Calculated properties

formula & symmetry & case & theory & result \\
\hline
alpha-SnO & P4/nmm & +1.6% biaxial strain in the (001) plane, other dimensions held & PBE+D3(BJ) & mean nearest-neighbor separation 2.260 Å; distance from tin to the closest atom in its first coordination shell 2.260 Å; maximum distance from Sn to its first-shell neighbors 2.260 Å \\
Al$_6$P$_2$AsSb$_3$ & Pmm2 & - & PBE0 & calculated minimum direct band gap 2.202 eV \\
TiHfSi$_2$ & Cmmm & - & LDA & a-axis lattice constant 3.700 Å; lattice constant b 4.368 Å; c-axis lattice parameter 7.553 Å; calculated density 7.686 g cm⁻³; mean nearest-neighbor separation 2.609 Å \\
NiTiF6 & Fm-3m & - & B3LYP & calculated band gap 5.09 eV \\